NbRuCo4 in F-43m, Ir substituting for Co, 1 in 16 by GGA-PBEsol => DOS within ~0.4 eV of E_F 1.371 states/eV per atom, spin polarization ratio near the Fermi energy -35.37 %, total magnetization of the cell 21.28 Bohr magnetons, highest spin magnetic moment among all atomic sites 1.383 Bohr magnetons
Ac3O4I in P4/mmm, substitutional Te impurity at the I site, site fraction 1/4 by HSE12 => calculated maximum bandgap in the neighbourhood of the Fermi energy 3.453 eV, calculated E_gap (HOMO-LUMO) 0.000 eV, total magnetization of the cell 1 Bohr magnetons, highest spin magnetic moment among all atomic sites 0.720 Bohr magnetons
Ti3TaAl2N2 in P3m1, neutral native N interstitial, 32-atom host supercell, chemical potentials taken from the elemental phases by HSE (remark: doubtful: it includes the strain energy of another functional's geometry) => defect formation energy -0.91 eV
FeNiGa2 in P4/mmm by rMS-RPBEl => DOS within ~0.4 eV of E_F 0.448 states/eV per atom